{"formula": "(100) tetragonal SrLaBi surface", "sg": "I4/mmm", "case": "slab thickness = 9.8 Å", "xc": "DFT-PBE", "density of states within about 0.2 eV of the Fermi energy [states/eV per atom]": 1.101}
{"formula": "(11-20) hexagonal ordered Hf0.25Zr0.75 surface", "sg": "P-6m2", "case": "slab thickness = 9.5 Å", "xc": "LDA (VWN)", "remark": "doubtful", "density of states within about 0.2 eV of the Fermi energy [states/eV per atom]": 1.036}
{"formula": "(111) α-AuTi3 surface", "sg": "Pm-3m", "case": "slab thickness = 7.0 Å", "xc": "DFT-r2SCAN", "density of states within about 0.2 eV of the Fermi energy [states/eV per atom]": 1.315}
{"formula": "tetragonal Mo2Co2Ni", "sg": "I4/mmm", "xc": "DFT-r2SCAN", "density of states within about 0.2 eV of the Fermi energy [states/eV per atom]": 0.831, "spin polarisation near the Fermi level [%]": -37.45, "maximum local spin moment [μ_B]": 1.518}
{"formula": "(001) orthorhombic chromium monoboride surface", "case": "slab thickness = 8.7 Å", "xc": "DFT (LDA)", "remark": "doubtful", "density of states within about 0.2 eV of the Fermi energy [states/eV per atom]": 0.946}
{"formula": "monoclinic Cu5Zn2", "sg": "C2/m", "xc": "DFT-PBEsol", "density of states within about 0.2 eV of the Fermi energy [states/eV per atom]": 0.267}
{"formula": "(110) B2 cobalt monoaluminide surface", "sg": "Pm-3m", "case": "slab thickness = 9.9 Å", "xc": "DFT-PBEsol", "density of states within about 0.2 eV of the Fermi energy [states/eV per atom]": 0.565}
{"formula": "TiZnTe4", "sg": "P2/m", "xc": "DFT (LDA)", "density of states within about 0.2 eV of the Fermi energy [states/eV per atom]": 0.426}
{"formula": "LaFe2P2", "case": "film, in (101) orientation,, thickness ≈ 7 Å, indices referred to the ordered cell", "xc": "DFT-PBEsol", "remark": "doubtful", "density of states within about 0.2 eV of the Fermi energy [states/eV per atom]": 1.095}
{"formula": "(111) cubic elemental iron surface", "sg": "Fm-3m", "case": "slab thickness = 9.8 Å", "xc": "PW91", "remark": "doubtful", "density of states within about 0.2 eV of the Fermi energy [states/eV per atom]": 1.802}
{"formula": "(11-20) rhombohedral Li4Ag2PbBi surface", "sg": "R3m", "case": "slab thickness = 9.4 Å", "xc": "r2SCAN+SOC", "remark": "doubtful", "density of states within about 0.2 eV of the Fermi energy [states/eV per atom]": 0.215}
{"formula": "(111) cubic IrAl3 surface", "sg": "Pm-3m", "case": "slab thickness = 6.7 Å", "xc": "DFT-r2SCAN", "remark": "doubtful: the k-mesh, or the interpolation on it, may be too coarse", "density of states within about 0.2 eV of the Fermi energy [states/eV per atom]": 0.398}
{"formula": "gray antimony (Sb)", "case": "(11-20)-oriented surface, slab thickness = 4.4 Å", "xc": "PBEsol+D3(BJ)", "density of states within about 0.2 eV of the Fermi energy [states/eV per atom]": 0.292}
{"formula": "(11-20) hexagonal ScGa3C3 surface", "sg": "P-6m2", "case": "slab thickness = 5.1 Å", "xc": "DFT-r2SCAN", "density of states within about 0.2 eV of the Fermi energy [states/eV per atom]": 0.131}
{"formula": "TaSnTe4", "sg": "P2/m", "xc": "vdW-DF-cx", "density of states within about 0.2 eV of the Fermi energy [states/eV per atom]": 0.428}
{"formula": "(10-10) hexagonal Pb2CGe surface", "sg": "P63mc", "case": "slab thickness = 10.7 Å", "xc": "DFT-PBEsol", "density of states within about 0.2 eV of the Fermi energy [states/eV per atom]": 0.400}
{"formula": "(100) orthorhombic TiTaSi4 surface", "sg": "Pmma", "case": "slab thickness = 7.1 Å", "xc": "PW91", "density of states within about 0.2 eV of the Fermi energy [states/eV per atom]": 0.419}
{"formula": "Ta2V3Si", "sg": "P63/mmc", "case": "(10-10) surface, 12.7 Å film", "xc": "DFT-PBEsol", "density of states within about 0.2 eV of the Fermi energy [states/eV per atom]": 1.047}
{"formula": "rhombohedral NbSSe", "sg": "R3m", "xc": "WC", "density of states within about 0.2 eV of the Fermi energy [states/eV per atom]": 0.886, "average Fermi velocity [10⁵ m/s]": 2.327}
{"formula": "niccolite (nickel monoarsenide)", "case": "(10-10)-oriented surface, slab thickness = 9.5 Å", "xc": "r2SCAN+rVV10", "density of states within about 0.2 eV of the Fermi energy [states/eV per atom]": 0.671}
{"formula": "monoclinic Ag2Cu3Al5", "sg": "C2/m", "xc": "PBE+D3(BJ)", "density of states within about 0.2 eV of the Fermi energy [states/eV per atom]": 0.214}
{"formula": "NbRu2Al", "sg": "Fm-3m", "xc": "DFT-PBE", "density of states within about 0.2 eV of the Fermi energy [states/eV per atom]": 0.071}
{"formula": "(11-20) hexagonal CoCu surface", "sg": "P-6m2", "case": "slab thickness = 6.1 Å", "xc": "DFT-PBEsol", "density of states within about 0.2 eV of the Fermi energy [states/eV per atom]": 1.136, "spin polarisation near the Fermi level [%]": -72.36, "maximum local spin moment [μ_B]": 1.833}
{"formula": "(010) orthorhombic TiNbSi4 surface", "sg": "Amm2", "case": "slab thickness = 3.5 Å", "xc": "DFT-PBE", "density of states within about 0.2 eV of the Fermi energy [states/eV per atom]": 0.946}
{"formula": "tetragonal Cr2In", "sg": "I4/mmm", "xc": "DFT (LDA)", "density of states within about 0.2 eV of the Fermi energy [states/eV per atom]": 0.932, "average Fermi velocity [10⁵ m/s]": 2.818}
{"formula": "(111) L12 Fe3Ga surface", "case": "slab thickness = 6.3 Å", "xc": "DFT (LDA)", "density of states within about 0.2 eV of the Fermi energy [states/eV per atom]": 1.024, "spin polarisation near the Fermi level [%]": 14.50, "maximum local spin moment [μ_B]": 1.902}
{"formula": "TiNbGe2", "sg": "Cmmm", "case": "(010) surface, 9.4 Å film", "xc": "DFT-PBEsol", "density of states within about 0.2 eV of the Fermi energy [states/eV per atom]": 0.683}
{"formula": "TiZrCN", "sg": "P4/mmm", "case": "(110) surface, 9.0 Å film", "xc": "DFT-PBEsol", "density of states within about 0.2 eV of the Fermi energy [states/eV per atom]": 0.264}
{"formula": "(111) B32 LiZn surface", "case": "slab thickness = 7.0 Å", "xc": "DFT-PBEsol", "remark": "doubtful", "density of states within about 0.2 eV of the Fermi energy [states/eV per atom]": 0.346}
{"formula": "Ti2Ag", "sg": "I4/mmm", "xc": "DFT-PBE", "density of states within about 0.2 eV of the Fermi energy [states/eV per atom]": 0.717, "average Fermi velocity [10⁵ m/s]": 3.308}
{"formula": "ordered Cs0.5Rb0.5", "case": "film, in (010) orientation,, thickness ≈ 13 Å, indices referred to the ordered cell", "xc": "PW91", "density of states within about 0.2 eV of the Fermi energy [states/eV per atom]": 1.046}
{"formula": "(001) rocksalt zirconium mononitride surface", "sg": "Fm-3m", "case": "slab thickness = 9.2 Å", "xc": "RPBE", "density of states within about 0.2 eV of the Fermi energy [states/eV per atom]": 0.429}